low-density a-InGaZnO4 model with ρ = 5.24 g·cm⁻³, Ga atom (with a share of the trapped electrons; neighbours O at 1.85, 1.91 and 1.93 Å; nearest metal In at 2.60 Å; 2.54 Å from the defect) at interstitial H (charge -1; as a hydroxyl; nearest metals Ga at 2.5 Å, In at 2.6 Å, In at 2.8 Å, In at 2.8 Å and In at 3.1 Å) by LAK on r2SCAN geometries (remark: such values missed their lab check; a learned potential made the glass; metals trap two of the electrons, and in HSE06 such forms are almost never as stable as charge +1) => quadrupole coupling C_Q of ⁷¹Ga -28.0 MHz, field-gradient asymmetry η 0.47